First-principles data

Within r2SCAN+U, CrMgF$_{4}$ in C2/c, #15 is found to have a rms displacement along one axis at 298 K (Mg) of 0.089 Å, a rms displacement along one axis at 298 K (Cr) of 0.094 Å and a rms displacement along one axis at 298 K (F) of 0.109 Å.

Ca$_{3}$SeO$_{6}$ in R-3, #148 was studied in r²SCAN, where its rms displacement along one axis at 298 K (Ca) equals 0.075 Å, its rms displacement along one axis at 298 K (Se) equals 0.059 Å and its rms displacement along one axis at 298 K (O) equals 0.081 Å.

Within r2SCAN+U, Sn$_{2}$Cr$_{7}$Ga$_{2}$Zn$_{2}$Ba$_{2}$O$_{22}$ in P-3m1, #164 is found to have a rms displacement along one axis at 298 K (Ba) of 0.088 Å, a rms displacement along one axis at 298 K (Zn) of 0.070 Å, a rms displacement along one axis at 298 K (Ga) of 0.063 Å, a rms displacement along one axis at 298 K (Cr) of 0.056 Å, a rms displacement along one axis at 298 K (Sn) of 0.056 Å and a rms displacement along one axis at 298 K (O) of 0.073 Å.

Ba4Nb2WO12 in R3m was studied in r²SCAN, where its rms displacement along one axis at 298 K (Ba) equals 0.084 Å, its rms displacement along one axis at 298 K (Nb) equals 0.062 Å, its rms displacement along one axis at 298 K (W) equals 0.065 Å and its rms displacement along one axis at 298 K (O) equals 0.093 Å.

RbKZn2Sb2 in P-3m1 was studied in r2SCAN+rVV10, where its rms displacement along one axis at 298 K (Rb) equals 0.147 Å, its rms displacement along one axis at 298 K (K) equals 0.145 Å, its rms displacement along one axis at 298 K (Zn) equals 0.118 Å and its rms displacement along one axis at 298 K (Sb) equals 0.123 Å.

Within r²SCAN, Zn$_{4}$Ho$_{8}$Ba$_{5}$O$_{21}$ in I4/m, #87 is found to have a rms displacement along one axis at 298 K (Ba) of 0.082 Å, a rms displacement along one axis at 298 K (Ho) of 0.062 Å, a rms displacement along one axis at 298 K (Zn) of 0.073 Å and a rms displacement along one axis at 298 K (O) of 0.083 Å.

Cd$_{3}$Mg$_{2}$TeS$_{4}$ in I-4m2, #119 was studied in r2SCAN+rVV10, where its rms displacement along one axis at 298 K (Mg) equals 0.119 Å, its rms displacement along one axis at 298 K (Cd) equals 0.137 Å, its rms displacement along one axis at 298 K (Te) equals 0.131 Å and its rms displacement along one axis at 298 K (S) equals 0.114 Å.

Within r2SCAN+rVV10, MgZnTe2 in Pna21 is found to have a rms displacement along one axis at 298 K (Mg) of 0.135 Å, a rms displacement along one axis at 298 K (Zn) of 0.132 Å and a rms displacement along one axis at 298 K (Te) of 0.118 Å.

CaNi$_{2}$O$_{5}$ in Pmmn, #59 was studied in r2SCAN+U, where its rms displacement along one axis at 298 K (Ca) equals 0.100 Å, its rms displacement along one axis at 298 K (Ni) equals 0.071 Å and its rms displacement along one axis at 298 K (O) equals 0.090 Å.

MgNa$_{2}$SiO$_{4}$ in Pc, #7 was studied in r²SCAN, where its rms displacement along one axis at 298 K (Na) equals 0.114 Å, its rms displacement along one axis at 298 K (Mg) equals 0.083 Å, its rms displacement along one axis at 298 K (Si) equals 0.073 Å and its rms displacement along one axis at 298 K (O) equals 0.098 Å.

K2YF5 in Pnma was studied in r²SCAN, where its rms displacement along one axis at 298 K (K) equals 0.124 Å, its rms displacement along one axis at 298 K (Y) equals 0.090 Å and its rms displacement along one axis at 298 K (F) equals 0.123 Å.

VLiCs$_{2}$O$_{4}$ in Cmc2$_{1}$, #36 was studied in r²SCAN, where its rms displacement along one axis at 298 K (Cs) equals 0.140 Å, its rms displacement along one axis at 298 K (Li) equals 0.133 Å, its rms displacement along one axis at 298 K (V) equals 0.109 Å and its rms displacement along one axis at 298 K (O) equals 0.142 Å.